{"compound": "a free-standing (101) film of 6 cation layers cut from tetragonal (P42/nmc) Hf0.5Zr0.5O2", "system": "indexed on a 3.6 × 3.6 × 5.2 Å cell, Hf and Zr in alternate planes, with 2 H2O taken up on each face, doped with 2 N for O and 1 O vacancy per 45 Å² cell, dopants in the outermost cation layer at the face with the higher vacuum level before doping", "method": "one-shot HSE06 on r2SCAN+rVV10 orbitals and geometries", "remark": "not checked against measurements", "dissolution energy of N from NH3 with formation of H2O [eV per N]": 1.147}